1. cubic rhodium metal (Fm-3m), Cl at a vacancy trap site, vacancies in thermal equilibrium, Cl2 partial pressure of 1 bar, neglecting compound formation: r2SCAN meta-GGA (remark: not checked against measurements) log10 of the solubility in Cl atoms per host atom (100 °C) -39.9, log10 of the solubility in Cl atoms per host atom (400 °C) -23.4, log10 of the solubility in Cl atoms per host atom (800 °C) -15.7
2. cubic tantalum (Im-3m), Cl at a vacancy trap site, equilibrium vacancies, 1 bar HCl + 1 bar H2, compound formation excluded: r²SCAN+rVV10 on rescaled r²SCAN geometries (remark: not checked against measurements) log10 of the solubility in Cl atoms per host atom (100 °C) -35.4, log10 of the solubility in Cl atoms per host atom (400 °C) -21.5, log10 of the solubility in Cl atoms per host atom (800 °C) -14.9
3. tetragonal copper dialuminide (I4/mcm), Cl interstitial (Cl(i)), in equilibrium with Cl2 at 1 bar, compound phases excluded: r2SCAN meta-GGA (remark: not checked against measurements) log10 of the solubility in Cl atoms per host atom (100 °C) -21.5, log10 of the solubility in Cl atoms per host atom (400 °C) -14.1, log10 of the solubility in Cl atoms per host atom (800 °C) -10.6
4. trigonal ditantalum nitride (P-31m), Cl interstitial (Cl(i)), Cl on the N site with the host atom pushed off it, p(HCl) = p(H2) = 1 bar, assuming no compound formation: RPBE on rescaled r²SCAN geometries (remark: not checked against measurements; the lowest interstitial has a host atom off its site, which may take a high barrier to reach) log10 of the solubility in Cl atoms per host atom (100 °C) -94.9, log10 of the solubility in Cl atoms per host atom (400 °C) -55.2, log10 of the solubility in Cl atoms per host atom (800 °C) -36.7
5. CoAl (Pm-3m), interstitial Cl, under 1 bar of Cl2, if no compound forms: PBEsol on rescaled r²SCAN geometries (remark: not checked against measurements; run without spin, though r2SCAN would give the crystal moments; the small cell strains the interstitial, raising its energy) log10 of the solubility in Cl atoms per host atom (100 °C) -95.6, log10 of the solubility in Cl atoms per host atom (400 °C) -54.9, log10 of the solubility in Cl atoms per host atom (800 °C) -36.0